crystal	case	functional	remark	result
a-SiO₂ terminated by OH at an areal density of 4.1 nm⁻²	band of the Si-O stretch of OH bonded to Si (mixed with the bend of OH bonded to Si; the higher in wavenumber of 2 such; one mode per cell) at the reacting site after the step O-H* + SiMe3Cl → O-SiMe3* + HCl, lateral cell size 1.5 nm²	r²SCAN+rVV10	not checked against measurements; one small patch, and a learned potential made the glass; the product may have lower forms	infrared intensity per cell for polarization perpendicular to the surface 130 km/mol
amorphous Si3N4 with 4.3 NH2 and 4.3 NH per nm²	band of the symmetric N-H stretch of hydrogen-bonded NH2 bonded to Si (mixed with the antisymmetric N-H stretch of weakly hydrogen-bonded NH2 bonded to Si; one mode per cell), 1.2 nm² cell	DFT-PBEsol	not checked against measurements; one small patch, and a learned potential made the glass; rough, from few k-points	per-cell infrared absorption intensity summed over x and y in the surface plane 160 km/mol
Si(111) with each topmost Si atom capped by a single H	band of the bend of SiH bonded to three Si (8 modes per cell) at the reacting site before the step Si-H* + MoO2Cl2 → Si-MoO2Cl* + HCl, lateral cell size 1.2 nm²	DFT-PBEsol	not checked against measurements	infrared intensity per cell for polarization perpendicular to the surface 0.0 km/mol
α-Al₂O₃(0001) (hydroxylated, bridging OH: 15.3 nm⁻²)	band of the bend of OH bonded to two Al and Hf (the lower in wavenumber of 2 such; 2 modes per cell) at the reacting site after the step O-HfCl3* + H2O → O-HfCl2(OH)* + HCl (earlier: HfCl4 binds at O-H and loses Cl as HCl), lateral cell size 1.4 nm²	DFT-PBEsol	not checked against measurements; the product may have lower forms; less sure, as it couples to atoms that were held	infrared intensity per cell for polarization perpendicular to the surface 3.5 km/mol
hydroxylated monoclinic HfO₂(001) (bridging OH density 7.6 nm⁻²)	band of the O-H stretch of hydrogen-bonded OH bonded to two Hf (the higher in wavenumber of 2 such; one mode per cell) at the reacting site after the step O-H* + HfCl4 → O-HfCl3* + HCl, lateral cell size 1.1 nm²	DFT-PBEsol	not checked against measurements; the product may have lower forms; rough, from few k-points	per-cell infrared absorption intensity summed over x and y in the surface plane 830 km/mol
saturated AlN(101̄0) with one Al–OH bond per topmost Al and one N–H bond per topmost N	band of the O-H stretch of weakly hydrogen-bonded OH bonded to Al (6 modes per cell), lateral cell size 0.9 nm²	DFT-PBEsol	not checked against measurements; rough, from few k-points	per-cell infrared absorption intensity summed over x and y in the surface plane 1000 km/mol
Ge(100)-(2×1), with one SH and one H on each dimer, and every SH on the same side of the row	band of the torsion of SH bonded to Ge (one mode per cell), 1.3 nm² cell	DFT-PBEsol	not checked against measurements; rough, from few k-points	per-cell infrared absorption intensity summed over x and y in the surface plane 2.7 km/mol